Calculated properties

Within r2SCAN+rVV10, Ba₂AsCl in R3̄m is found to have a formation energy from the elements of -2.01 eV atom⁻¹.

Within r2SCAN, of the electrons alone, at long wavelengths, CsVN₂ in Fd3̄m is found to have a refraction index of 3.600 and a n_max − n_min of 0.000.

HgNbO₃ in C2/m was studied in r2SCAN+D4, where its static dielectric constant κ equals 14.1.

LiNbO3-type FeGaO3 in R3c (transition: Néel) was studied in r2SCAN+U fit to orders, where its paramagnetic Curie temperature θp by total-energy mapping of magnetic orders equals -605 K, its width of the magnon spectrum from mapping the energies of magnetic orders onto a spin model equals 61 meV and its magnon velocity from energy mapping equals 20.8 km/s.

KAu(IO₃)₄ in C2 was studied in DFT (r2SCAN), where its formation energy from the elements equals -0.46 eV atom⁻¹.

Within r2SCAN+rVV10, averaged at 300 K, InGeTe₃ in R3̄ is found to have an average hole effective mass of 0.52 m_0.

Within r2SCAN, of the electrons alone, at long wavelengths, LiIn2Se3I in Cm is found to have a n_max − n_min of 0.107 and a refraction index of 2.340.

CaAu₃P₂ in P6₃/mmc was studied in DFT-PBEsol, where its D_calc equals 9.08 g/cm^3 and its N(EF) equals 0.20 per eV per atom.

PdTl2H4 in I4/mmm was studied in r2SCAN+rVV10, where its volume equals 14.9 Å³/atom.

Li₂CeBr₆ in C2/m was studied in hybrid DFT (HSE06), where its calculated Eg (direct) equals 2.27 eV.

YAuO₂ in R3̄m was studied in hybrid DFT (HSE06) (remark: without LO-TO splitting), where its highest phonon wavenumber at q = 0 (without LO–TO splitting) equals 663 cm^-1.

BaIn₂Pb₂ in I4/mmm was studied in DFT-PBEsol, where its formation energy from the elements equals -0.28 eV atom⁻¹.

Within r2SCAN+rVV10, BiAl₂S₄ in P4/nnc is found to have a frequency of the highest optical mode at q = 0 neglecting LO–TO splitting of 531 cm^-1, a position of the strongest Raman peak between 120 and 400 cm⁻¹ of 208 cm^-1, an absolute Raman efficiency of the dominant line in the 120–400 cm⁻¹ window of 1083.5 10⁻⁹ per cm and steradian, a total Raman dS/dΩ (non-LO modes, 120–400 cm⁻¹) of 1902.5 10⁻⁹ per cm and steradian and an area of the most intense Raman band in the 120–400 cm⁻¹ range as a percentage of the full-spectrum area of 26 %.

MgTiCl₆ in R3̄ was studied in r2SCAN+rVV10 with independent particles and G0W0's gap, where its IPA optical dielectric constant equals 4.12, its V-number equals 14.5, its difference in optical absorption threshold between polarizations equals 0.09 eV, its maximum theoretical power conversion efficiency (PCE) of a solar absorber layer 500 nm thick equals 0.1 % and its α at λ = 230 nm equals 36.56 per μm.

Zn₂Al₃Sb₃Se₂ in Imm2 was studied in r2SCAN+rVV10, where its smallest principal value of the conduction-band effective mass tensor equals 0.14 m_0, its electron effective mass in the heaviest direction equals 0.15 m_0, its electron density-of-states effective mass equals 0.13 m_0, its interband spacing to the next-higher band at the electron band edge equals 0.68 eV, its smallest splitting between the lowest and next conduction bands near the conduction band minimum equals 0.53 eV and its hole effective mass in the lightest direction equals 0.12 m_0.

AlGe₂HTe in P3m1 was studied in r2SCAN+rVV10, where its net magnetic moment μ equals 0.00 μB per atom.